Computed values

At the PET-OMAD-S (machine-learned potential) level, a neutral sulfur antisite on the selenium site (S_Se) (site 1 of 2) in Pb7S4Se3 in C2/m (supercell size: 42 atoms, reference: pure elements) shows a defect formation energy of -0.03 eV. At the HSE06 level, a neutral lutetium antisite on the lanthanum site (Lu_La) (site 2 of 2) in La2YLu3O9 in P3m1 (supercell size: 60 atoms, reference: pure elements) (remark: doubtful: it includes the strain energy of another functional's geometry) shows a defect formation energy of -0.82 eV. According to SevenNet-l3i5 (machine-learned potential), a neutral gallium antisite on the zirconium site (Ga_Zr) (site 2 of 2) in ZrCuGa in P-6m2 (supercell size: 36 atoms, reference: pure elements) has a defect formation energy of 1.06 eV. At the r²SCAN level, a neutral Ga vacancy (site 1 of 2) in Ga3AlN4 in Pmm2 (32-atom cell, from the pure elements) shows a defect formation energy of 7.40 eV. According to optPBE-vdW, a neutral chromium-site vacancy (V_Cr) (site 3 of 3) in CsCr5Se8 in C2/m (supercell size: 28 atoms, reference: pure elements) (remark: doubtful: it includes the strain energy of another functional's geometry) has a defect formation energy of 1.96 eV. At the r2SCAN+SOC level, a neutral Ge-on-Sn antisite (site 3 of 5) in Si6GeSn5 in Cm (36-atom cell, from the pure elements) (remark: doubtful: it includes the strain energy of another functional's geometry) shows a defect formation energy of -0.20 eV. At the LDA level, a neutral P vacancy (site 1 of 2) in Ga4PAs3 in Pm (32-atom cell, from the pure elements) (remark: doubtful: it includes the strain energy of another functional's geometry) shows a defect formation energy of 3.13 eV. At the HSE06 level, a neutral hafnium-site vacancy (V_Hf) (13-fold site) in Hf6RuAl2 in P-62m (supercell size: 27 atoms, reference: pure elements) (remark: doubtful: it includes the strain energy of another functional's geometry) shows a defect formation energy of 3.21 eV.